When the Ga_{In}–H_{i} pair in bixbyite indium sesquioxide [No. 206] (charge +1, on the In site with 6 O at 2.13 to 2.23 Å, atom: Ga with 5 O at 1.89 to 2.09 Å, part of the defect) is calculated with r2SCAN ΔSCF (remark: such values missed their lab check, which had only other elements), the core-level Ga 2p binding-energy shift (relative to Ga on In's site at charge 0) is 0.54 eV, the initial-state part of the Ga 2p shift (relative to Ga on In's site at charge 0) is 0.57 eV and the final-state (screening) part of the Ga 2p shift (relative to Ga on In's site at charge 0) is -0.03 eV.
We ran optB86b-vdW on r2SCAN geometries on vacancy-mediated migration of W in tantalum mononitride (TaN) [No. 187] (on Ta's site, paired with a vacancy of Ta) (remark: not checked against measurements; activation energies built on it missed their lab check) and found that its migration barrier (along [001]) is 3.80 eV, its upper bound on the migration barrier (in all three dimensions) is 4.07 eV and its top of the highest hop in which the guest moves (above the lowest guest-vacancy pair) is 1.95 eV.
When the gas-phase dissociative ionization e⁻ + HfCl4(OMe2) → HfCl4⁺ + Me2O + 2 e⁻ is calculated with PBE0-D3(BJ)//ωB97X-D3(BJ) (remark: not checked against measurements), the thermochemical threshold energy at 0 K is 11.92 eV.
We ran transition-state theory on optB88-vdW//r2SCAN+rVV10 on the reaction PhNMe2 → C8H10N* + H* (by C-H scission; PhNMe2 = N,N-dimethylaniline) on bare tungsten(110) (1.13 nm² cell, gas at 10 Pa) (remark: r2SCAN+rVV10 missed its lab check on sticking probabilities) and found that its log10 of the net rate per site in s⁻¹, ignoring competing reactions (150 °C) is 3.9, its log10 of the net rate per site in s⁻¹, ignoring competing reactions (250 °C) is 4.3, its log10 of the net rate per site in s⁻¹, ignoring competing reactions (350 °C) is 4.3 and its log10 of the net rate per site in s⁻¹, ignoring competing reactions (450 °C) is 4.3.
When the point defect v_{O} in beta-gallia [No. 12] (on the O site with 3 Ga neighbours at a mean 1.91 Å, net spin 1 μB at charge +1 and 0 μB at charge 0, in a metastable form at charge 0) is calculated with DFT-r2SCAN (remark: one charge is never the lowest (negative U)), the mass-weighted displacement ΔQ between the charge states (+1/0) is 3.85 amu^½ Å and the largest displacement of an atom between the charge states (+1/0) is 0.31 Å.
When gaseous AlMe(NMe2)⁻ (anion of: (dimethylamido)(methyl)aluminium) is calculated with ωB97M-V//ωB97X-D3(BJ), the ground-state spin multiplicity is 1.
We ran ωB97M-V/SMD//B3LYP-D4 on TS2 for Si–Ge bond cleavage in SiHF2-GeH3 (SiGe cluster model) by aqueous OH⁻ (3 further explicit waters, etchant at 1 mol/L, associative path; at this point: Si-Ge breaks) and found that its Si-Ge Wiberg bond order (bond to the leaving group) is 0.23, its intrinsic atomic orbital charge on the central Si is 1.71 e and its intrinsic atomic orbital charge on the leaving Ge is -0.34 e.
When the RuF5* → RuF4* + F* step on ruthenium/silicon-terminated CsCl-type RuSi(110) is calculated with harmonic transition-state theory on r2SCAN+rVV10//rev-vdW-DF2 (remark: the same calculation in rev-vdW-DF2 missed its lab check on barriers), the log10 of the forward rate constant in s⁻¹ (200 °C) is 2.2, the log10 of the forward rate constant in s⁻¹ (300 °C) is 3.6, the log10 of the forward rate constant in s⁻¹ (400 °C) is 4.7, the log10 of the backward rate constant in s⁻¹ (300 °C, per site at unit coverages) is 3.9 and the log10 of the reaction probability per collision from the gas (300 °C) is 0.0.
We ran DFT-HSE06 on interstitial vanadium (V, which isn't a vacancy) in zinc-blende SiGe [F-43m] (an ordered alloy, in its lowest form at each charge) (remark: the spin is unsure; not checked against measurements) and found that its change in formation energy at a hydrostatic volume change of -1.5% (charge +1, Fermi level at the valence band top) is 80 meV, its change in formation energy at a hydrostatic volume change of +1.5% (charge +1, Fermi level at the valence band top) is -76 meV, its change in formation energy at -2% biaxial strain in the (001) plane in the most favourable orientation (charge +1, Fermi level at the valence band top) is 204 meV, its change in formation energy at +2% biaxial strain in the (001) plane in the most favourable orientation (charge +1, Fermi level at the valence band top) is 17 meV, its change in formation energy at -1% strain under uniaxial stress along [110] in the most favourable orientation (charge +1, Fermi level at the valence band top) is 98 meV and its change in formation energy at +1% strain under uniaxial stress along [110] in the most favourable orientation (charge +1, Fermi level at the valence band top) is 2 meV.
When a Si dangling bond (backed by two C and one N) near the interface of nitrided SiO2 on 4H-SiC(11-20) (0.6 Å into the 4H-SiC from interface 2, total charge 0, reaction: Si-H + H2O → Si-OH + H2) is calculated with RPBE + transition-state theory with a kT/h prefactor (remark: one path at one site in one model; an end point may not be fully relaxed; not checked against measurements), the log10 of the zero-point-corrected forward rate per second (at 125 °C) is 9.9, the log10 of the zero-point-corrected forward rate per second (at 400 °C) is 11.4, the log10 of the zero-point-corrected reverse rate per second (at 125 °C) is -19.0 and the log10 of the zero-point-corrected reverse rate per second (at 400 °C) is -5.8.
When the gas-phase reaction Te(OEt)2 + NH3 → Te(NH2)(OEt) + EtOH is calculated with ωB97M(2)//PBE0-D3(BJ) (remark: not checked against measurements), the reaction enthalpy at 298 K is 11.6 kJ/mol.
When an O atom (bonded to O, and to Ti of the surface; accepting an H bond from O; one of 2 alike) of intact adsorbed O3 on TiN(111) with a mixed O/OH termination (O:OH = 2:1) filling all sites of the next N layer (coverage 1.08 per nm²) is calculated with PBEsol ΔSCF on r2SCAN+rVV10 geometries (remark: its lab check passed, but had no case like this; an idealized termination; at best metastable, as a reacted form is lower; a bond of the surface opens), the core-level O 1s binding energy (from the Fermi level, calibrated to one measured line) is 531.37 eV.
We ran rev-vdW-DF2//r2SCAN+rVV10 on the reaction 1/2 F2(g) → F(surface) on initially unpassivated NiAl(110) with fluorine adsorbed to an areal density of 8.7 atoms/nm² (0.92 nm² cell) (remark: r2SCAN+rVV10 missed its lab check; a rebuilt layer, which a real surface needn't reach) and found that its mean reaction energy (from zero up to this coverage) is -4.18 eV and its mean reaction energy (from 4.3 per nm² up to this coverage) is -4.42 eV.
When V_O defect in amorphous In-Ga-Zn oxide, In/Ga/Zn = 1/4/1 (174-atom sample no. 4) is calculated with HSE06 (relaxed in HSE06) + transition-state theory with r2SCAN prefactors (remark: a learned potential made the glass; not checked against measurements), the log10 of the defect's diffusivity in cm²/s (at 100 °C, Fermi level at the conduction band minimum, with trapping at charge 0) is -22.5, the log10 of the defect's diffusivity in cm²/s (at 200 °C, Fermi level at the conduction band minimum, with trapping at charge 0) is -17.7, the log10 of the defect's diffusivity in cm²/s (at 300 °C, Fermi level at the conduction band minimum, with trapping at charge 0) is -14.7 and the log10 of the defect's diffusivity in cm²/s (at 400 °C, Fermi level at the conduction band minimum, with trapping at charge 0) is -12.5.
We ran rev-vdW-DF2 on Cl atom transfer from adsorbed SiH2Cl2 to the Si-terminated NiSi2(111) surface, leaving SiH2Cl* (remark: this method missed its lab check) and found that its activation barrier from the adsorbed reactant is 0.58 eV and its energy of the transition state relative to the gas-phase reactant is 0.22 eV.
We ran r2SCAN-D4//ωB97X-D3(BJ) on the gas-phase dissociative electron attachment e⁻ + ZrEtCl3 → ZrCl3⁻ + C2H5 (remark: not checked against measurements; a ground state's spin is unsure) and found that its thermochemical threshold energy at 0 K is 1.36 eV.
We ran r2SCAN+rVV10 on the etch step (*CH2)2(*O)SiF + H(g) → (*CH2)(*O)SiF• + *CH3 (H• breaking the Si-C back bond, from the C side; CH2 in place of two of the site's O neighbours) on α-cristobalite SiO2(101) with 4.9 single Si-OH groups per nm² (1.63 nm² cell) and found that its Bader charge of the reacting Si atom at the transition state is 2.71 e, its Bader charge of the reacting C atom at the transition state is -1.08 e and its Bader charge of the reacting H atom at the transition state is -0.06 e.
We ran HSE06 (partly with r2SCAN force constants) + T-matrix and Boltzmann transport on the point defect Ni_{Zn} in zincite (zinc(II) oxide) (charge +1, 3 unpaired electrons, no free-carrier scattering, averaged over directions) (remark: the same calculation in r2SCAN missed its lab check on dopants that give free carriers; the defect's scattering is probably a little low; leaves out scattering by the defect's spin or reorientation) and found that its lattice thermal conductivity at 300 K (1e17 defects/cm³) is 54.1 W/(m K), its lattice thermal conductivity at 300 K (1e18 defects/cm³) is 54.1 W/(m K), its lattice thermal conductivity at 300 K (1e19 defects/cm³) is 53.6 W/(m K), its lattice thermal conductivity at 300 K (1e20 defects/cm³) is 49.7 W/(m K) and its lattice thermal conductivity at 300 K (1e21 defects/cm³) is 33.0 W/(m K).
When a neutral Sb atom on Ge's site in chlorine-passivated germanium (001) surface with 2×1 periodicity (1.28 nm² cell) is calculated with HSE06-D3(BJ)//r2SCAN+rVV10 (remark: r2SCAN+rVV10 missed its lab check; its electronic state is in doubt), the segregation energy from the ninth atomic layer to the sixth atomic layer (negative if favourable) is -0.07 eV and the segregation energy from the ninth atomic layer to the top atomic layer, with that site's Cl gone to the gas as ½ Cl2 (negative if favourable) is 0.04 eV.
When the etch step (*Si)GeI3 + I(g) → *Si• + GeI4(g) (I• breaking the last Ge-Si back bond, from the Ge side) on Si(111) with a full layer of H, one on each top Si atom (1.15 nm² cell) is calculated with rev-vdW-DF2//r2SCAN+rVV10 (remark: not checked against measurements; without the halogen atom's spin-orbit coupling), the reaction energy (from the separated reactants to the separated products) is 0.04 eV.
When a Zn atom (bonded to 4 O; 3.93 Å from the defect) at interstitial H (charge -1; as a hydroxyl; nearest metals Zn at 2.5 Å, In at 2.6 Å, In at 2.7 Å, Zn at 2.8 Å and In at 2.8 Å) in amorphous oxide of In and Zn in the atomic ratio 1:1 is calculated with LAK on r2SCAN geometries (remark: such values missed their lab check; a learned potential made the glass; it may ionize in a larger cell; metals trap two of the electrons, and in HSE06 such forms are almost never as stable as charge +1; includes a lasting rearrangement of the glass), the quadrupole coupling C_Q of ⁶⁷Zn is 24.0 MHz.
When the loss of one H atom from adsorbed CH2CHCHC to the Al/Rh-terminated RhAl(110) surface, leaving CHCHCHC* and H* is calculated with harmonic transition-state theory on r2SCAN+rVV10//rev-vdW-DF2 (remark: the same calculation in rev-vdW-DF2 missed its lab check on barriers), the log10 of the forward rate constant in s⁻¹ (200 °C) is 6.7, the log10 of the forward rate constant in s⁻¹ (300 °C) is 7.9, the log10 of the forward rate constant in s⁻¹ (400 °C) is 8.7 and the log10 of the backward rate constant in s⁻¹ (300 °C, per site at unit coverages) is 6.3.
We ran binary-encounter-Bethe (BEB) theory on Hartree-Fock orbitals with an ωB97M-V threshold on gaseous Rh(PF3)3 (name: tris(trifluorophosphine)rhodium) (remark: not checked against measurements; Hartree-Fock's electronic state may differ from DFT's) and found that its total electron-impact ionization cross section at 10 eV is 0.130 Å², its total electron-impact ionization cross section at 12 eV is 0.504 Å², its total electron-impact ionization cross section at 15 eV is 1.43 Å², its total electron-impact ionization cross section at 20 eV is 3.37 Å², its total electron-impact ionization cross section at 30 eV is 8.98 Å² and its total electron-impact ionization cross section at 50 eV is 15.4 Å².
We ran LAK on r2SCAN geometries on an In atom (bonded to 5 O and 1 H; to 6 O without the defect; 1.94 Å from the defect) at interstitial H (charge -1; as H on metal; nearest metals In at 1.9 Å, In at 1.9 Å, In at 3.1 Å, Zn at 3.1 Å and Zn at 3.2 Å) in amorphous oxide of In and Zn in the atomic ratio 1:2 (remark: such values missed their lab check, which had only other elements; a learned potential made the glass; usually not the lowest form at this charge) and found that its quadrupole coupling C_Q of ¹¹⁵In is -293 MHz.
We ran transition-state theory on r2SCAN+rVV10 on one Ne atom in Si30C10O55H30 model of organosilicate glass (SiCOH) with a methyl-to-silicon ratio of 1:3 (remark: not checked against measurements; the glass is a bond-switching model; uncertain by an order of magnitude or more; a real film may be far more permeable) and found that its log10 of the permeability in mol/(m s Pa) (dilute gas, 25 °C, median over 5 cells) is -15.2, its log10 of the permeability in mol/(m s Pa) (dilute gas, 200 °C, median over 5 cells) is -14.5 and its log10 of the permeability in mol/(m s Pa) (dilute gas, 400 °C, median over 5 cells) is -14.1.
When a vacuum-separated HfO2 (010) slab containing 8 cation planes and constructed from the non-centrosymmetric orthorhombic structure (space group Pca2_1) (polar axis c, with 2 H2O taken up on each face per 26 Å² cell) is calculated with HSE06 on r2SCAN+rVV10 geometries (remark: not checked against measurements; sensitive to the arrangement of H; the k-mesh can miss a band edge), the electron affinity (from the bulk band edge, mean of both faces) is 1.87 eV.
We ran r2SCAN with semicore states on an In atom (bonded to 5 O at 2.04 to 2.40 Å) in amorphous In-Ga-Zn oxide (In:Ga:Zn = 5:1:3) (defect-free, quenched sample 4) (remark: such values missed their lab check, which had only other elements; a learned potential made the glass) and found that its quadrupole coupling C_Q of ¹¹⁵In is -314 MHz.
When Zr(MeCp) adsorbed on Si-terminated ZrSi2(021) (axes c < a < b) is calculated with rev-vdW-DF2, the shortest bond from adsorbate Zr to surface Si is 2.65 Å, the shortest bond from adsorbate Zr to surface Zr is 3.14 Å, the longest Zr-C bond length within the adsorbate is 2.52 Å and the longest C-C bond length within the adsorbate is 1.50 Å.
We ran RPBE on rescaled r2SCAN geometries (VASP) on W on Al's site at the antiphase boundary on (111) in Al3Sc [Pm-3m] (with a shift of 1/2[1-10]) (remark: not checked against measurements) and found that its segregation energy (on the site nearest the fault plane, negative if bound) is -0.016 eV and its segregation energy (on the lowest site near the fault, negative if bound) is -0.830 eV.
When Cl substituting for S in free-standing monolayer 2H-WS2 is calculated with r2SCAN+rVV10 + SOC (remark: such values missed their lab check), the transition level above valence band (+1/0) is 1.07 eV, the transition level below conduction band (+1/0) is 0.65 eV, the transition level relative to the vacuum level (+1/0) is -4.66 eV, the transition level above valence band (0/-1) is 1.92 eV, the transition level below conduction band (0/-1) is -0.21 eV and the transition level relative to the vacuum level (0/-1) is -3.80 eV.
When the reaction Si-O + HF → Si-F + H-O of one molecule with one Si-O bond in amorphous Si2N2O (at one 1.64 Å bond picked as typical, with the attacked Si bonded to 1 O and 3 N, and the leaving O to 2 Si at an angle of 122° to the bond) is calculated with transition-state theory on r2SCAN+rVV10 (remark: not checked against measurements; a learned potential made the glass; other bonds change too; the highest of 2 saddles; the attacked bond doesn't fully break; a higher saddle may lie on the way; no tunnelling or back reaction), the log10 of the prefactor in s⁻¹ (including the zero-point term, 25 °C) is 12.3, the log10 of the rate constant in s⁻¹ (once the molecule is beside the bond, 400 °C) is 0.6, the log10 of the rate per bond in s⁻¹ (in equilibrium with the gas at 1 bar, 400 °C) is -6.7, the log10 of the prefactor in s⁻¹ (including the zero-point term, 400 °C) is 12.4, the log10 of the rate constant in s⁻¹ (once the molecule is beside the bond, 900 °C) is 5.7 and the log10 of the rate per bond in s⁻¹ (in equilibrium with the gas at 1 bar, 900 °C) is -1.6.
When the gas-phase dissociation SiH3(dmae) → SiH2(dmae) + H (dmae: 2-dimethylaminoethoxo) is calculated with PBE0-D3(BJ)//ωB97X-D3(BJ) (remark: not checked against measurements), the bond dissociation energy at 0 K is 3.61 eV.